[HSE] Cu2In (I4/mmm, no. 139) (remark: doubtful: it includes the strain energy of another functional's geometry): energy relative to the Fd-3m structure = 9.13 meV/atom